DFT results

r²SCAN predicts that Pd2Sc2O7 (Fd-3m, #227) has a density of states effective mass for electrons of 1.7 m_0, a Nc at 300 K of 5.8e+19 cm^-3, an energy difference between the first and second conduction bands of 0.00 eV, an effective hole mass of 2.4 m_0, a density of states effective mass of holes of 7.2 m_0 and a VB effective density of states at 300 K of 4.8e+20 cm^-3.
r²SCAN+rVV10 predicts that RbNaIrBr6 (P312) has a density of states effective mass for electrons of 4.6 m_0, a Nc at 300 K of 2.5e+20 cm^-3, a separation between the lowest conduction band and the next one of the same spin of 1.99 eV, an effective hole mass of 5.4 m_0, a density of states effective mass of holes of 6.5 m_0 and a VB effective density of states at 300 K of 4.2e+20 cm^-3.
r²SCAN+rVV10 gives C9H12O4 (P1) a density of states effective mass for electrons of 12 m_0, a Nc at 300 K of 1e+21 cm^-3, an energy difference between the first and second conduction bands of 0.26 eV, an effective hole mass of 15 m_0, a density of states effective mass of holes of 11 m_0 and a VB effective density of states at 300 K of 8.6e+20 cm^-3.
r²SCAN+rVV10 gives C22H22Cl2S2 (P-1, #2) a density of states effective mass for electrons of 4.3 m_0, a Nc at 300 K of 2.2e+20 cm^-3, an energy difference between the first and second conduction bands of 0.58 eV, an effective hole mass of 4.0 m_0, a density of states effective mass of holes of 5.3 m_0 and a VB effective density of states at 300 K of 3.1e+20 cm^-3.
r²SCAN gives Cs2PdClF3 (Amm2) a density of states effective mass for electrons of 6.2 m_0, a Nc at 300 K of 3.9e+20 cm^-3, an energy difference between the first and second conduction bands of 2.94 eV, an effective hole mass of 3.4 m_0, a density of states effective mass of holes of 11 m_0 and a VB effective density of states at 300 K of 9.2e+20 cm^-3.
r²SCAN predicts that PbSeO3 (P21/c) has a density of states effective mass for electrons of 3.8 m_0, a Nc at 300 K of 1.9e+20 cm^-3, an energy difference between the first and second conduction bands of 0.00 eV, an effective hole mass of 4.3 m_0, a density of states effective mass of holes of 5.9 m_0 and a VB effective density of states at 300 K of 3.6e+20 cm^-3.
r²SCAN+rVV10 gives C8H12Cl6N6O2Sn (P-1, #2) a density of states effective mass for electrons of 4.6 m_0, a Nc at 300 K of 2.5e+20 cm^-3, an energy difference between the first and second conduction bands of 0.39 eV, an effective hole mass of 6.6 m_0, a density of states effective mass of holes of 7.2 m_0 and a VB effective density of states at 300 K of 4.9e+20 cm^-3.
r²SCAN gives Rb2Na2OsO6 (C2/m, #12) a density of states effective mass for electrons of 2.1 m_0, a Nc at 300 K of 7.8e+19 cm^-3, an energy difference between the first and second conduction bands of 0.30 eV, an effective hole mass of 16 m_0, a density of states effective mass of holes of 13 m_0 and a VB effective density of states at 300 K of 1.1e+21 cm^-3.